{"compound": "bare (0001)-oriented cobalt surface", "system": "surface Co atom (bonded to 9 Co, and to S of the adsorbate; 0.1 Å above the adsorbate-free surface's top heavy atom) beside reacted H2S (split into S (on Co) and 2 × H (on Co)), 1.19 nm⁻² coverage", "method": "PBEsol ΔSCF on r2SCAN+rVV10 geometries", "remark": "other products may be lower; about the mean of a spin-split line", "Co 2p3/2 core-level shift with respect to the substrate line [eV]": -0.05}
{"compound": "uncovered (111) face of CoSi2 with a terminal silicon–cobalt–silicon trilayer", "system": "surface Co atom (bonded to 7 Si, and to C of the adsorbate; 0.5 Å below the adsorbate-free surface's top heavy atom) beside reacted HCOOH (split into OH (on Si) and CHO (on Co and Si)), 0.91 nm⁻² coverage", "method": "RPBE ΔSCF on r2SCAN+rVV10 geometries", "remark": "its lab check passed, but had no case like this; other products may be lower", "Co 2p3/2 core-level shift with respect to the substrate line [eV]": 0.39}